diamond cubic Si, carbon on a lattice site paired with chromium in an interstitial position, net spin 5 μB at charge +1 and 4 μB at charge 0, in a metastable form at charge 0 by r2SCAN (remark: the pair isn't bound at some charges; such barriers missed their lab check, and real ones can be far lower) => Marcus activation energy for electron capture by the defect in charge state +1 0.03 eV, classical hole-capture energy barrier from the crossing of the configuration-coordinate curves, initial charge 0 0.53 eV, E_b (Marcus), hole capture, q = 0 0.68 eV
4H-SiC (P63mc), Ge on Si's site next to a vacancy of Si, on the hexagonal site of Si and the hexagonal site of Si, net spin 3 μB at charge -1 and 2 μB at charge -2, in a metastable form at charge -2 by DD-r²SCAN (remark: the spin is unsure; the pair isn't bound at some charges; such barriers missed their lab check, and real ones can be far lower) => Marcus activation energy for electron capture by the defect in charge state -1 0.14 eV
monoclinic HfO2 (P21/c), Ca on Hf's site next to a vacancy of O, on the O site with 3 Hf neighbours at a mean 2.08 Å, net spin 0 μB at charge 0 and 1 μB at charge -1, in a metastable form at charge -1 by HISS (remark: the host also self-traps holes; such barriers missed their lab check, and real ones can be far lower) => E_b (Marcus), hole capture, q = -1 2.21 eV